The (001) surface of layered perovskite Sr2MoO4 (I4/mmm) (ending in O over Sr) was studied in r²SCAN, where its surface energy σ equals 0.86 J m-2.
Within r²SCAN+rVV10, the (103) face of anti-Ruddlesden-Popper Ba4Sb2O (I4/mmm, No. 139) (a half layer of Ba termination above Sb) is found to have a surface energy σ of 0.64 J m-2.
Within r²SCAN, the (100) face of B2 YRh (Pm-3m, No. 221) (a half layer of Rh termination above Y) is found to have a surface energy σ of 1.67 J m-2.
Within r²SCAN, the (100) face of D0a TaNi3 (TaNi3 termination above TaNi3) is found to have a surface energy σ of 2.50 J m-2.
The (110) face of L12 ScPd3 (Pm-3m, No. 221) (a half layer of Pd termination above ScPd) was studied in r²SCAN, where its surface energy σ equals 1.79 J m-2.
The (11-23) face of trigonal Ti3O (titanium oxide) (P312, No. 149) (3 Ti termination above 2 O) was studied in r²SCAN, where its surface energy σ equals 1.95 J m-2.
The (100) surface of LaNiPtGa2 (P4/nmm) (ending in LaNiPtGa2 over LaNiPtGa2) was studied in r²SCAN, where its surface energy σ equals 1.24 J m-2.
Within r²SCAN, the (010) surface of KCuUS3 (Cmcm) (ending in K over 2 S) is found to have a surface energy σ of 0.44 J m-2.
The (100) face of monoclinic (NH4)2PaF7 (P21/c, No. 14) (H termination above a half layer of H2F2 and N) was studied in r²SCAN+rVV10, where its surface energy σ equals 0.36 J m-2.
Within r²SCAN+rVV10, the (001) face of tetragonal MgIn2SnAs4 (magnesium indium tin arsenide) (I-42m, No. 121) (a half layer of In termination above 2 As) is found to have a surface energy σ of 0.88 J m-2.
Within r²SCAN, the (100) surface of MgNbRu2 (P4/mmm) (ending in half a plane of Ru over MgNb) is found to have a surface energy σ of 2.49 J m-2.
The (111) face of B1 HfN (a half layer of Hf termination above N) was studied in r²SCAN, where its surface energy σ equals 2.80 J m-2.
The (110) face of tetragonal ZnBeTe2 (zinc beryllium telluride) (I-42d, No. 122) (Te termination above ZnBe) was studied in r²SCAN+rVV10, where its surface energy σ equals 0.50 J m-2.
The (010) surface of NdNiB5O10 (P21/c) (ending in half a plane of O over 2 B (out of NiB2O2), O, BO (out of BO2), O (out of BO2), NiO2 (out of NiB2O2), O, half a plane of O, NdB2, O, O, O, O, NdB2, 2 O, O, NiB2O2, O, BO2 and BO2) was studied in r²SCAN+U, where its surface energy σ equals 1.16 J m-2.
The (100) face of tetragonal CuGaSnS4 (copper gallium tin sulfide) (I-4, No. 82) (a half layer of S termination above a half layer of S and CuGaSn) was studied in r²SCAN, where its surface energy σ equals 0.59 J m-2.
The (011) face of orthorhombic Nb-Pd compound NbPd2 (Immm, No. 71) (Pd termination above Nb) was studied in r²SCAN, where its surface energy σ equals 2.34 J m-2.
Within r²SCAN, the (210) surface of Ca2BN2H (Pnma) (ending in N over H) is found to have a surface energy σ of 0.65 J m-2.
The (11-1) face of monoclinic SrP2 (strontium phosphide) (P21/c, No. 14) (P termination above P and Sr) was studied in r²SCAN, where its surface energy σ equals 0.75 J m-2.
The (011) surface of Co4Ni3 (Immm) (ending in half a plane of Ni over Ni and Co) was studied in r²SCAN, where its surface energy σ equals 2.69 J m-2.
The (111) face of kieserite-type ZnSeO4·H2O (H termination above H, O, O and O) was studied in r²SCAN, where its surface energy σ equals 0.41 J m-2.
Within r²SCAN, the (100) surface of In3(PO4)2 (I-43d) (ending in 0.5 In (out of 3 In) over half a plane of O, P, 2 O, 2.5 In (out of 3 In) and 2 O) is found to have a surface energy σ of 0.83 J m-2.
The (010) face of orthorhombic Sr2GeSe2S2 (Ama2, No. 40) (a half layer of Sr termination above S) was studied in r²SCAN+rVV10, where its surface energy σ equals 0.66 J m-2.
The (100) face of orthorhombic Sc3PN (Cmcm, No. 63) (Sc3PN termination above Sc3PN) was studied in r²SCAN, where its surface energy σ equals 1.66 J m-2.
Within r²SCAN+U+rVV10, the (001) surface of MnSO3·3H2O (P21/c) (ending in half a plane of H over half a plane of H and O) is found to have a surface energy σ of 0.39 J m-2.
Within r²SCAN+rVV10, the (001) face of monoclinic Ba7B4S13 (C2/c, No. 15) (a half layer of S termination above S) is found to have a surface energy σ of 0.55 J m-2.
Within r²SCAN+rVV10, the (110) face of monoclinic CaSb2F8 (C2/m, No. 12) (F termination above F and Sb) is found to have a surface energy σ of 0.38 J m-2.
The (110) face of orthorhombic Ca-Co-Ga compound CaCo2Ga3 (Cmcm, No. 63) (Ga termination above Ca) was studied in r²SCAN, where its surface energy σ equals 1.35 J m-2.
The (20-1) face of monoclinic FeV2S4 (iron vanadium sulfide) (C2/m, No. 12) (S termination above VS) was studied in r²SCAN, where its surface energy σ equals 0.42 J m-2.
The (001) face of orthorhombic GeAsTe2 (Pmmm, No. 47) (a half layer of GeTe termination above AsTe) was studied in r²SCAN+rVV10, where its surface energy σ equals 0.38 J m-2.
The (0001) face of rhombohedral Ta-Co compound TaCo3 (R-3m, No. 166) (Ta termination above 3 Co) was studied in r²SCAN, where its surface energy σ equals 2.58 J m-2.
Within r²SCAN, the (110) surface of RbCdZrF7 (Cmcm) (ending in half a plane of Rb over F) is found to have a surface energy σ of 0.44 J m-2.
Within r²SCAN, the (10-10) surface of Nb2AlC MAX phase (P63/mmc) (ending in half a plane of C over Nb2Al) is found to have a surface energy σ of 2.70 J m-2.